Simulation summary

[HSE] interstitial hydrogen near the interface between amorphous Al2O3 and the underlying amorphous In3GaZn2O8, 5.8 Å into the amorphous Al2O3 from interface 1, bonded to 1 O at charge +1, bonded to 2 Al at charge -1 (remark: one site in one model; one charge is only metastable; its depth differs with its charge; this method missed its lab check): (+1/0) charge transition level above the a-In3GaZn2O8 VBM = 5.20 eV, CTL (+1/0) depth below the a-In3GaZn2O8 CBM = -2.94 eV, (+1/0) charge transition level above the a-Al2O3 VBM = 5.31 eV, CTL (+1/0) depth below the a-Al2O3 CBM = 0.12 eV, (+1/-1) charge transition level above the a-In3GaZn2O8 VBM = 3.53 eV, CTL (+1/-1) depth below the a-In3GaZn2O8 CBM = -1.26 eV
[HISS] missing O atom near the interface of amorphous HfO2 with amorphous In3GaZn2O8, 2.0 Å into the amorphous HfO2 from interface 1, at a site bonded to 2 Hf + 1 Zn (remark: one site in one model; not converged with the cell's size; a lower structure may be missing; the same calculation in HSE06 missed its lab check): (+2/0) charge transition level above the a-In3GaZn2O8 VBM = 3.19 eV